Computed values

PBEsol+DMFT predicts that ZrRuFeSi [F-43m] has a largest paramagnetic-state d-shell local moment at long times of 0.000 μ_B and a largest instantaneous d-shell magnetic moment of 1.644 μ_B.

DFT-LDA predicts that Zn2Cd2S3Se [Cmm2] (+3.6% uniaxial strain along [010]) has a calculated direct band gap of 0.950 eV.

r2SCAN meta-GGA predicts that TiNiSi2 [P4/nmm] has an elastic tensor component C33 of 204.1 GPa, an elastic tensor component C44 of 123.2 GPa, a Poisson's ratio (Voigt–Reuss–Hill average) of 0.218, a longitudinal wave velocity of the polycrystalline aggregate of 7.302 km/s, a polycrystalline transverse sound velocity of 4.386 km/s and an elastic Debye temperature θD of 610.4 K.

PET-OMat-S (machine-learned potential) predicts that MoTi3N2 [Imm2] has a V/N of 13 Å³ per atom.

rVV10 predicts that PtSBr2 [P21/m] (-1% biaxial strain in the (100) plane) has a V/N of 25 Å³ per atom.

SevenNet-0+D3(BJ) (machine-learned potential) gives TiRb2F4Cl2 [C2/m] a ΔEf of -2.8 eV/atom.

GFN1-xTB (tight binding) predicts that ordered Sn0.1Ge0.9 [Cm] has a N(E) within ~0.2 eV of EF of 0.025 states/eV per atom.

PET-OMat-S (machine-learned potential) predicts that Ca2PdNiZn [Imm2] (+3% biaxial strain in the (001) plane) has a V/N of 21 Å³ per atom.

HSE06+D3(BJ) gives CdNb2Cl6 [C2/m] a V/N of 21 Å³ per atom.

r2SCAN meta-GGA gives Y8Si5C [I-4] (-1.2% biaxial strain in the (001) plane) a strain perpendicular to the (001) plane of 0.477 %.

DD-r2SCANH gives Y2H2SeS3 [Pm] (+1.5% uniaxial strain along [010]) a calculated direct band gap of 4.048 eV.

GGA-PBEsol gives CdSc4C2S [P-6m2] (on the lattice of MgSc4C2S) (remark: doubtful) an e-ph resistivity at 300 K (I ∥ c) of 658.0 μΩ-cm.